Computed values

- ScY2LaO6(0 1 0) surface (Cm), 3.7 Å film: DFT (r2SCAN) γ_surf 1.0 J/m^2
- A15 V3Au (Pm-3n), Li substituting for Au, 1 in 8: DFT (r2SCAN) electronic density of states near the Fermi level (within about 0.4 eV) 1.245 states/eV per atom
- AuCsF6 (R-3m): hybrid DFT (HSE06) enthalpy of formation -1.5 eV per atom
- GeSi5 (C2), neutral silicon-on-germanium antisite, 48-atom cell: DFT (r2SCAN) avg. 1NN radial relaxation around the defect (+ outward, − inward) -0.036 Å, maximum host-atom displacement 0.036 Å
- SnRh2Fe (I4/mmm), neutral iron vacancy, 32-atom cell: DFT (r2SCAN) (remark: doubtful: the average over energy may be far from the value at the Fermi level itself, and can even change the other way) electronic density of states near the Fermi level (within about 0.4 eV) 0.403 states/eV per atom
- SnAg3Mg4 (R-3m), neutral tin vacancy, 32-atom cell, from the pure elements: TM (remark: doubtful: it includes the strain energy of another functional's geometry) formation energy 1.0 eV
- Mo2W2Ta3(0 0 1) surface (P-1), 11.9 Å film: r2SCAN+rVV10 γ_surf 3.8 J/m^2
- IrRhAl4, (010) film, about 7 Å thick (on the ordered crystal's own axes), with Co for the outermost Al: DFT (r2SCAN) workfunction 4.4 eV
- HgCuAgGeTe4 (I-4), neutral tellurium-on-germanium antisite, 32-atom cell: DFT (r2SCAN) computed ε(lowest unoccupied) − ε(highest occupied) 0.000 eV
- SnTl2SrCl6 (R3), neutral strontium-on-thallium antisite (site 2 of 2), 30-atom cell, from the pure elements: DFT (r2SCAN) formation energy -2.9 eV
- Mn2CoAl (F-43m), Ge substituting for Mn (next to 4 Co and 4 Mn), 1 in 16: DFT (PBEsol) (remark: doubtful) net μ_spin per cell 13.03 μB, maximum site-projected spin moment 2.392 μB
- Zn8Cu3Ca3 (C2/m), neutral copper vacancy (4-fold site), 28-atom cell, from the pure elements: DFT (r2SCAN) formation energy 0.6 eV
- Sb2S3 (P-1), lead atom occupying an antimony lattice site (site 3 of 4), 1 in 16: r2SCAN+D3(BJ) (remark: doubtful: the cells may differ in a second way, such as a distortion that only some of them made, so their differences needn't come from the stated change) substitution energy 1.0 eV
- Cu5Ni7 (Pmm2): DFT (r2SCAN) mean atomic volume 11 Å³ per atom
- Be2GeSiAsP3 (P1): MACE-MPA-0+D3(BJ) (machine-learned potential) mean atomic volume 17 Å³ per atom
- HgBeS2(1 0 0) surface (Pna2_1), 9.6 Å film: MACE-MPA-0 (machine-learned potential) γ_surf 0.3 J/m^2
- Ge4C (P-1): HSEsol electronic density of states near the Fermi level (within about 0.4 eV) 0.034 states/eV per atom
- Bi2Y8TeS5 (Immm): WC (remark: doubtful: it includes the strain energy of another functional's geometry) enthalpy of formation -1.7 eV per atom
- TiVS3 (P21/m), Se substituting for S (4-fold site), 1 in 18: DFT (PBEsol) (remark: doubtful: it relaxed to a cell whose proportions differ from the given one's by over 8%) electronic density of states near the Fermi level (within about 0.4 eV) 0.605 states/eV per atom
- V3C(1 0 0) surface (Pmmn), 8.3 Å film: DFT (r2SCAN) average nearest-neighbor distance 1.985 Å, extent of the slab's atomic coordinates along the surface normal 6.605 Å, shortest nearest-neighbor distance 1.959 Å
- Al2Ga2PSb3(0 1 0) surface (Cm), 10.5 Å film: DFT (r2SCAN) γ_surf 0.6 J/m^2
- CrPt7 (Fm-3m), Mn substituting for Cr, 1 in 4: HSE03 electronic density of states near the Fermi level (within about 0.4 eV) 0.743 states/eV per atom, spin polarization P close to the Fermi level -10.98 %, net μ_spin per cell 25.94 μB, maximum site-projected spin moment 4.452 μB
- Cd3ZnS4 (R3m), (11-20) surface, 4.0 Å film: BEEF-vdW VBM depth below vacuum 6.3 eV
- LaH2Cl (R-3m): HSE06+D3 unit-cell parameter a 3.985 Å, cell parameter along the c axis 30.32 Å, density 4.216 g/cm^3, average nearest-neighbor distance 2.472 Å, mean spacing of neighbouring layers 10.11 Å
- RuAsP (P2/m), antimony atom occupying an arsenic lattice site, 1 in 8: DFT (PBEsol) substitution energy 0.9 eV
- Sc5Te2 (Cmcm), neutral native tellurium interstitial, 28-atom cell, Sc-rich: SG4 (remark: doubtful: it includes the strain energy of another functional's geometry) formation energy 4.4 eV
- Mn2SrSi2 (Fmmm): SevenNet-l3i5 (machine-learned potential) G_VRH 48.26 GPa, isotropic Young's modulus in the Voigt–Reuss–Hill (VRH) scheme 115.0 GPa, elastic constant C11 141.7 GPa, elastic constant C12 31.84 GPa, elastic constant C13 37.03 GPa, elastic constant C33 81.18 GPa
- NiK2Cl5 (I4mm): hybrid DFT (HSE06) enthalpy of formation -1.4 eV per atom
- Ag2FeSc3 (Cmmm): DFT (r2SCAN) electronic density of states near the Fermi level (within about 0.4 eV) 0.712 states/eV per atom
- GaAuS2 (Cc): GW (G0W0@r2SCAN) computed bandgap energy 2.2 eV
- SnCs2Cl4Br2 (I4/mmm): DFT (PBEsol) enthalpy of formation -1.5 eV per atom
- AuPt3NiSc (R3m): r2SCAN+rVV10 (remark: doubtful: the cell and its end members may not have kept one structure) enthalpy of mixing ΔH_mix from the F-43m end members ScNi4Au and ScPt4Au -64.34 meV per atom